Computed values

crystal  space group  system  method  length of the most stretched Rh–Rh bond at 0% shear strain [Å]  length of the most stretched Rh–Rh bond at 1.4% shear strain [Å]  length of the most stretched Rh–Rh bond at 3.5% shear strain [Å]  length of the most stretched Rh–Rh bond at 7% shear strain [Å]  length of the most stretched Rh–Rh bond at 10.5% shear strain [Å]  length of the most stretched Rh–Rh bond at 12.2% shear strain [Å]
cubic rhodium monosilicide  P2<sub>1</sub>3  B20 structure, (001)[010] slip system sheared, remaining stresses relaxed  DFT (r2SCAN)  2.891  2.909  2.940  2.999  3.070  3.114